When In5Ga3NAs7 [R3] is calculated with r2SCAN0 (remark: doubtful: it includes the strain energy of another functional's geometry), the enthalpy of mixing ΔH_mix from the R3 end members Ga8NAs7 and In8NAs7 is 51.56 meV per atom.